nitrogen on the oxygen site with added hydrogen near the interface of a-Al<sub>2</sub>O<sub>3</sub> on a-InGaZnO<sub>4</sub>, 2.5 Å into the amorphous InGaZnO4 from interface 1
functional: r2SCAN meta-GGA
remark: one site in one model; a metastable level in HSE06; the glass itself may hold the carrier; the passivant doesn't stay bonded at the defect; its depth differs with its charge; the same calculation in HSE06 missed its lab check
transition level above valence band of amorphous InGaZnO4 (+3/+2): 0.67 eV
transition level above valence band of amorphous InGaZnO4 (+2/+1): 0.86 eV

V_O near the a-SiO<sub>2</sub>/a-InGaZnO<sub>4</sub> interface, 3.1 Å into the amorphous InGaZnO4 from interface 2
functional: HSE06 hybrid DFT
remark: one site in one model; the glass itself may hold the carrier; a lower structure may be missing; this method missed its lab check
transition level above valence band of amorphous InGaZnO4 (+2/0): 2.35 eV